| Compound | Symmetry | Case | Functional | Remark | Result |
|---|---|---|---|---|---|
| CdI2-type titanium ditelluride | - | - | r2SCAN+SOC | - | electronic density of states near the Fermi level (within about 0.4 eV) 0.474 states/eV per atom |
| Zr4CO | P2/m | - | PBEsol | - | electronic density of states near the Fermi level (within about 0.4 eV) 0.799 states/eV per atom; Hill-averaged shear modulus G_H 50.67 GPa; isotropic Young's modulus in the Voigt–Reuss–Hill (VRH) scheme 136.3 GPa; ν (Hill average) 0.345; polycrystalline longitudinal sound velocity 5.643 km/s; shear sound speed (polycrystalline) 2.748 km/s |
| orthorhombic Zn2Au2Mg3 | Cmmm | neutral interstitial H (H_i), 28-site supercell | r2SCAN | doubtful | electronic density of states near the Fermi level (within about 0.4 eV) 0.242 states/eV per atom |
| tetragonal AgRh4Sr2Sb3 | P-4m2 | - | PBEsol | - | electronic density of states near the Fermi level (within about 0.4 eV) 0.613 states/eV per atom |
| rhombohedral In3MgCa4 | R-3m | - | rMS-RPBEl | - | electronic density of states near the Fermi level (within about 0.4 eV) 0.487 states/eV per atom |
| tetragonal Mg5Si3 | I4/mcm | Pb at the Mg position (PbMg) (5-fold site), 1 of 40 replaced | AM05 | - | electronic density of states near the Fermi level (within about 0.4 eV) 0.342 states/eV per atom |
| Ta5W2CN6 | P3m1 | O substituting for N (site 3 of 6), 16.7% O | mBEEF | - | electronic density of states near the Fermi level (within about 0.4 eV) 0.304 states/eV per atom |
| tetragonal NiMgSi | P4/nmm | - | PBEsol | - | electronic density of states near the Fermi level (within about 0.4 eV) 0.512 states/eV per atom |
| tetragonal InPd5Sb | P4/mmm | Zn at the Pd position (ZnPd) (12-fold site), 1 of 20 replaced | AM05 | - | electronic density of states near the Fermi level (within about 0.4 eV) 0.332 states/eV per atom |
| tetragonal Sn2Mn2Ba | I4/mmm | - | r2SCAN | - | electronic density of states near the Fermi level (within about 0.4 eV) 0.303 states/eV per atom; max. atomic spin moment m_s 4.261 μB |
| δ′-dititanium nitride | - | Cd at the Ti position (CdTi), 1 of 20 replaced | PBEsol | - | electronic density of states near the Fermi level (within about 0.4 eV) 0.530 states/eV per atom |
| tetragonal Zn2CuTi3 | P4/mmm | neutral interstitial H (H_i), 24-site supercell | HSE06 | - | electronic density of states near the Fermi level (within about 0.4 eV) 0.719 states/eV per atom |
| orthorhombic Al3Ni2U | Cmmm | - | r2SCAN | - | electronic density of states near the Fermi level (within about 0.4 eV) 0.624 states/eV per atom; max. atomic spin moment m_s 2.244 μB |
| monoclinic Ga10Rh3IrBa2 | Cm | - | r2SCAN+SOC | - | electronic density of states near the Fermi level (within about 0.4 eV) 0.426 states/eV per atom |
| monoclinic TiScSr2O6 | C2/m | neutral native O interstitial (O_i), 30-site supercell | r2SCAN | doubtful | electronic density of states near the Fermi level (within about 0.4 eV) 0.388 states/eV per atom; net μ_spin per cell 0.770 μB |
| trigonal Nb2TiK3O9 | P-3m1 | neutral vacancy on the Nb sublattice (VNb), 30-site supercell | PBEsol | - | electronic density of states near the Fermi level (within about 0.4 eV) 0.386 states/eV per atom |
| HfPdIn | P31m | Sn substituting for In, 1 in 9 | HSE03 | doubtful: this method may have relaxed the cell to another structure than the given one | electronic density of states near the Fermi level (within about 0.4 eV) 0.360 states/eV per atom |
| cubic W3Ge | Pm-3n | neutral interstitial H (H_i), 32-site supercell | r2SCAN | - | electronic density of states near the Fermi level (within about 0.4 eV) 0.433 states/eV per atom |
| monoclinic Rh2YLaGe4 | C2/m | neutral native Ge interstitial (Ge_i), 32-site supercell | BEEF-vdW | - | electronic density of states near the Fermi level (within about 0.4 eV) 0.367 states/eV per atom |
| trigonal WTa2TiN4 | P3m1 | Nb at the Ta position (NbTa) (site 1 of 2), 1 of 8 replaced | PBEsol | - | electronic density of states near the Fermi level (within about 0.4 eV) 0.253 states/eV per atom |
| La2AgCu3Al4 | P-4m2 | Pt substituting for Ag, 1 in 4 | OFR2 | - | electronic density of states near the Fermi level (within about 0.4 eV) 0.627 states/eV per atom |
| trigonal Cr2Ti4C3N3 | P3m1 | P at the C position (PC) (site 3 of 3), 1 of 12 replaced | r2SCAN | - | electronic density of states near the Fermi level (within about 0.4 eV) 0.238 states/eV per atom; spin polarization around the Fermi energy -22.41 %; net μ_spin per cell 14.55 μB; max. atomic spin moment m_s 2.729 μB |
| Ti4Co7Ge6 | Im-3m | Sb substituting for Ge, 16.7% Sb | HSE06 | - | electronic density of states near the Fermi level (within about 0.4 eV) 0.580 states/eV per atom |
| La3Ni8Sn | Cm | - | r2SCAN | - | electronic density of states near the Fermi level (within about 0.4 eV) 0.728 states/eV per atom |
| orthorhombic Ga2CuAu4 | Pbam | - | r2SCAN+SOC | - | electronic density of states near the Fermi level (within about 0.4 eV) 0.295 states/eV per atom |
| hexagonal Cd2Th | P6/mmm | - | MS-PBEl | - | electronic density of states near the Fermi level (within about 0.4 eV) 0.733 states/eV per atom |
| hexagonal AlCuMg14 | P-6m2 | - | LDA | - | electronic density of states near the Fermi level (within about 0.4 eV) 0.356 states/eV per atom |
| Hf2Ni2Si3 | P21/m | - | vdW-DF2 | - | electronic density of states near the Fermi level (within about 0.4 eV) 0.415 states/eV per atom |
| rhombohedral Mo2W2Ta | R-3m | Hf at the W position (HfW), 1 of 14 replaced | r2SCAN | - | electronic density of states near the Fermi level (within about 0.4 eV) 0.424 states/eV per atom |
| cubic IrFe3 | Fm-3m | Mn at the Fe position (MnFe) (next to 8 Fe), 1 of 24 replaced | PBEsol | - | electronic density of states near the Fermi level (within about 0.4 eV) 0.960 states/eV per atom; spin polarization around the Fermi energy 5.34 %; net μ_spin per cell 68.11 μB; max. atomic spin moment m_s 2.669 μB |
| Au6Cu2Ga | C2/m | - | r2SCAN | - | electronic density of states near the Fermi level (within about 0.4 eV) 0.279 states/eV per atom |
| monoclinic Nb2PdS6 | C2/m | - | mBEEF | - | electronic density of states near the Fermi level (within about 0.4 eV) 0.114 states/eV per atom |